Computed values

[LDA] ordered CuCoCl₃I₀.₅Br₀.₅ in P1 (remark: doubtful: it includes the strain energy of another functional's geometry): excess enthalpy over a mechanical mixture of P1 CuCoCl₃I and P1 CuCoCl₃Br = 0.590 meV atom⁻¹